Simulation summary

compound, symmetry, functional, volume [Å³ per atom]
OsScGe, P6̄2m, DFT (r2SCAN), 16
Au4AgGa, P2/m, DFT (r2SCAN), 17